Task: estimate the r²SCAN result for titanium-site zirconium (site 2 of 5) in HfTi$_5$N$_4$O$_6$ [Cm] (on 1 of 15 sublattice sites).
Answer: energy of substitution -0.50 eV

Task: estimate the HSE06 result for B substituting for N (5-fold site) in Ta4N5 [I4/m] (1 in 20) (remark: doubtful: it includes the strain energy of another functional's geometry).
Answer: energy of substitution 1.96 eV

Q: What does r²SCAN give for polonium-site antimony in TiPo [P6$_3$/mmc] (on 1 of 18 sublattice sites) (remark: doubtful: the cells may differ in a second way, such as a distortion that only some of them made, so their differences needn't come from the stated change)?
A: The energy of substitution is -1.45 eV.

Task: estimate the HSE06 result for Sc substituting for Hf (site 2 of 3) in Hf3TaAl2C2 [P3m1] (1 in 12).
Answer: energy of substitution 0.49 eV

Q: What does PBEsol give for Pd substituting for Ir in LiSr3IrO6 [R-3c] (1 in 4)?
A: The energy of substitution is 0.93 eV.

Q: What does r²SCAN give for magnesium-site gallium in antifluorite Mg$_2$Si (on 1 of 16 sublattice sites) (remark: doubtful)?
A: The energy of substitution is 0.87 eV.

Q: What does PET-OMat-S+D3(BJ) (machine-learned potential) give for aluminum-site zinc (next to 3 P and 1 Sb) in Ga$_3$AlP$_3$Sb [P3m1] (on 1 of 6 sublattice sites)?
A: The energy of substitution is 0.41 eV.

Task: estimate the MACE-MPA-0 (machine-learned potential) result for selenium-site arsenic (next to 4 Zn) in CdZn$_7$S$_6$Se$_2$ [P1] (on 1 of 4 sublattice sites).
Answer: energy of substitution 1.63 eV

Q: What does r²SCAN give for germanium-site gallium (site 1 of 3) in Ba$_2$MgAu$_3$Ge$_4$ [P-4m2] (on 1 of 16 sublattice sites)?
A: The energy of substitution is -0.34 eV.

Task: estimate the r²SCAN result for tellurium-site selenium in Ni$_5$InTe [P4/mmm] (on 1 of 4 sublattice sites).
Answer: energy of substitution -0.15 eV

Q: What does PET-OMat-S (machine-learned potential) give for aluminum-site indium in Ca$_2$GaAl [Cmcm] (on 1 of 8 sublattice sites)?
A: The energy of substitution is -0.19 eV.

Task: estimate the r²SCAN+D3(BJ) result for carbon-site oxygen (next to 2 Hf and 4 Zr) in HfZr$_6$C$_2$N$_5$ [Imm2] (on 1 of 4 sublattice sites).
Answer: energy of substitution -3.05 eV

Task: estimate the HSE06 result for zinc-site mercury (site 1 of 5) in MgZn$_5$SeTe$_5$ [P1] (on 1 of 10 sublattice sites) (remark: doubtful: it includes the strain energy of another functional's geometry).
Answer: energy of substitution 0.80 eV

Task: estimate the PBEsol result for Ir substituting for Co in MgLa2CoO6 [R-3] (1 in 4).
Answer: energy of substitution 0.60 eV

Task: estimate the r²SCAN result for Bi substituting for Te (site 4 of 7) in Cd2Hg4ZnTe7 [Cm] (1 in 21).
Answer: energy of substitution 2.05 eV

Q: What does PET-OMat-S (machine-learned potential) give for bismuth-site silicon in Ba$_2$In$_2$Bi$_2$P [C2/m] (on 1 of 8 sublattice sites)?
A: The energy of substitution is 1.11 eV.

Task: estimate the r²SCAN+SOC result for aluminum-site gallium in Ti$_6$Al$_2$N [P-3m1] (on 1 of 6 sublattice sites).
Answer: energy of substitution -0.22 eV

Task: estimate the r²SCAN+rVV10 result for Zn substituting for Pt (5-fold site) in CaPt2GaSi [Cmme] (1 in 12) (remark: doubtful: it includes the strain energy of another functional's geometry).
Answer: energy of substitution 1.48 eV

Q: What does HSE06 give for tantalum-site niobium in TaW$_7$ [P4/mmm] (on 1 of 4 sublattice sites)?
A: The energy of substitution is 0.12 eV.

Q: What does PBEsol give for arsenic-site bismuth in Hf$_2$Ni$_9$As [P4/mmm] (on 1 of 4 sublattice sites)?
A: The energy of substitution is 1.48 eV.

Q: What does r²SCAN give for Cu substituting for Au (6-fold site) in Ba2Pt5Au5 [Pmmm] (1 in 10)?
A: The energy of substitution is 0.17 eV.

Task: estimate the PBEsol result for barium-site hafnium in Ba$_3$W$_2$O$_9$ [R-3c] (on 1 of 6 sublattice sites).
Answer: energy of substitution 3.57 eV

Task: estimate the HSE06 result for N substituting for O (site 2 of 3) in HgZn3O4 [Pmn21] (1 in 16) (remark: doubtful: it includes the strain energy of another functional's geometry).
Answer: energy of substitution 4.67 eV

Q: What does r²SCAN+D3(BJ) give for carbon-site gallium (site 3 of 4) in AgC$_4$NH$_3$I [P-1] (on 1 of 16 sublattice sites)?
A: The energy of substitution is 2.39 eV.

Task: estimate the LDA result for cobalt-site molybdenum in CoNiSi [Pnma] (on 1 of 8 sublattice sites) (remark: doubtful: it includes the strain energy of another functional's geometry).
Answer: energy of substitution 1.30 eV

Task: estimate the r²SCAN result for copper-site iron in CuBS$_2$ [I-42d] (on 1 of 8 sublattice sites).
Answer: energy of substitution 0.67 eV

Task: estimate the optB86b-vdW result for Pd substituting for Ni in Pt3NiCuAl3 [R3] (1 in 4) (remark: doubtful: it includes the strain energy of another functional's geometry).
Answer: energy of substitution -0.62 eV

Task: estimate the GAM result for Zn substituting for Cd (site 1 of 2) in MgCd3Te4 [Amm2] (1 in 12).
Answer: energy of substitution 0.15 eV

Task: estimate the r²SCAN+rVV10 result for bismuth-site tin (site 1 of 2) in SiBi$_4$Te$_7$ [P-3m1] (on 1 of 16 sublattice sites).
Answer: energy of substitution 0.15 eV

Task: estimate the r²SCAN result for carbon-site phosphorus in Nb$_4$C$_2$SiGe [P-6m2] (on 1 of 8 sublattice sites).
Answer: energy of substitution 0.73 eV

Q: What does rMS-RPBEl give for silicon-site ruthenium in linzhiite (FeSi$_2$) (on 1 of 16 sublattice sites)?
A: The energy of substitution is 1.11 eV.

Task: estimate the r²SCAN result for iron-site silicon (4-fold site) in Fe$_3$O$_4$ [I4$_1$/amd] (on 1 of 12 sublattice sites) (remark: doubtful: two programs disagree under PBEsol).
Answer: energy of substitution -3.66 eV